Computed values

We ran DFT (PBE) on ordered Sn₀.₅Ge₀.₅S [P4mm] and found that its hole effective mass (harmonic mean over directions) is 0.311 m0.
When MgZn₆Se₇ [R3m] (+0.8% biaxial strain in the (0001) plane) is calculated with PBE+D3(BJ), the hole effective mass (harmonic mean over directions) is 0.284 m0.
We ran DFT (PBE) on AlNbO₄ [Imm2] (remark: doubtful) and found that its hole effective mass (harmonic mean over directions) is 1.691 m0.
We ran DFT (r2SCAN) on KNaBr2 [P-3m1] and found that its hole effective mass (harmonic mean over directions) is 1.200 m0.
We ran BLYP on Zn₅HgTe₆ [P3m1] and found that its hole effective mass (harmonic mean over directions) is 0.222 m0.
We ran DFT (LDA) on Th2N2Te [I4/mmm] and found that its hole effective mass (harmonic mean over directions) is 0.336 m0.
We ran revPBE+D3(BJ) on ordered CuGa₀.₅Al₀.₅O₂ [P3̄m1] (-1% uniaxial strain along [0001]) (remark: doubtful) and found that its hole effective mass (harmonic mean over directions) is 1.730 m0.
We ran DFT (PBEsol) on Ruddlesden–Popper KLaTiO₄ (+1.6% biaxial strain in the (001) plane, other dimensions held) (remark: doubtful) and found that its hole effective mass (harmonic mean over directions) is 5.600 m0.
We ran DFT (LDA) on PbZnSeTe [R3m] and found that its hole effective mass (harmonic mean over directions) is 0.549 m0.
We ran PBE+D3(BJ) on ordered Mo₀.₇₅W₀.₂₅S₂ [Pmm2] (+1.6% biaxial strain in the (010) plane) and found that its hole effective mass (harmonic mean over directions) is 0.644 m0, its total energy per atom referenced to zero strain is 7.355 meV atom⁻¹ and its half-trace of the in-plane stress tensor (compression negative) is 4.345 GPa.
We ran DFT (PBE) on HfWO5 [I4mm] (remark: doubtful) and found that its hole effective mass (harmonic mean over directions) is 1.547 m0.
When Rb₃Ca₂Cl₇ [I4/mmm] is calculated with DFT (PBEsol), the hole effective mass (harmonic mean over directions) is 2.106 m0.
When Li₃GaN₂ [I4₁/amd] is calculated with DFT (PBEsol), the hole effective mass (harmonic mean over directions) is 0.901 m0.
We ran DFT (r2SCAN) on ordered Mg₀.₅Cd₀.₂₅Zn₀.₂₅O [Pm] (+2.25% shear strain between [001] and [010]) (remark: doubtful) and found that its hole effective mass (harmonic mean over directions) is 0.892 m0.
We ran PBEsol+D3(BJ) on GaB₃N₂P₂ [Pmm2] and found that its hole effective mass (harmonic mean over directions) is 0.351 m0.
We ran r2SCAN+D4 on a two-dimensional (2D) nanosheet of HAlO₂ (-1.2% uniaxial strain in its plane, at right angles to a shortest lattice vector) (remark: doubtful: the differences between the cells may be largely numerical noise or rounding) and found that its hole effective mass (harmonic mean over directions) is 0.774 m0.